Calculations on Cu5InTe4 in P1 with r²SCAN yield a ρ_calc of 6.60 g/cc, a ΔE vs. competing phases of 64 meV atom⁻¹, a cohesive energy E_c of 3.22 eV/atom and a N(E_F) of 0.02 per eV per atom.

With r²SCAN, we obtain for Ta2V6Fe4Ru12ZnGe7 in F-43m, No. 216 a ρ_calc of 10.37 g/cc, a ΔE vs. competing phases of 55 meV atom⁻¹, a cohesive energy E_c of 5.54 eV/atom and a N(E_F) of 0.56 per eV per atom.

Calculations on Ni2HfO4 in I4_1/amd, No. 141 with r2SCAN+U yield a ρ_calc of 8.49 g/cc.

With r²SCAN, we obtain for TaF (tantalum monofluoride) in P-1, No. 2 a ρ_calc of 10.55 g/cc, a ΔE vs. competing phases of 48 meV atom⁻¹, a cohesive energy E_c of 6.46 eV/atom and a N(E_F) of 0.46 per eV per atom.